| Formula | Symmetry | Case | Theory | Volume per atom [A^3/atom] |
|---|---|---|---|---|
| WSTe | R3m | at 1.5 GPa | LDA | 19.9 |